Calculated properties

| compound | symmetry | case | theory | energy of formation [eV/atom] | observed |
|---|---|---|---|---|---|
| tetragonal GdOs2Si2 | I4/mmm | - | DFT-PBE | -0.70 | - |
| monoclinic MnVO(PO4) | C2/c | - | DFT-r2SCAN | -2.43 | - |
| VFe4Al8 | I4/mmm | - | DFT-r2SCAN | -0.26 | - |
| tetragonal Rb3CrO4 | I-42m | - | DFT-PBE | -1.79 | - |
| trigonal Li2V2O5(SO4) | P-3 | spin polarisation off | r2SCAN+U | -2.13 | - |
| monoclinic ZrMoBr2Cl6 | P2 | - | r2SCAN+U+rVV10 | -1.44 | - |
| trigonal SiP2 (silicon diphosphide) | P-3m1 | - | r2SCAN+rVV10 | 0.13 | - |
| orthorhombic ZrCl3 (zirconium trichloride) | Immm | - | r2SCAN+rVV10 | -2.05 | ZrCl3 (phase not stated): formation enthalpy -179 kcal/mol (single crystal, 298.15 K) |
| monoclinic LiF·2H2O | C2 | - | r2SCAN+rVV10 | -1.54 | - |
| K3NaRu2O8 | P-3m1 | - | DFT-r2SCAN | -1.47 | - |
| BaMgSiS4 | I222 | - | r2SCAN+rVV10 | -1.59 | - |
| tetragonal LiFeI4 | P-42c | - | r2SCAN+rVV10 | -0.65 | - |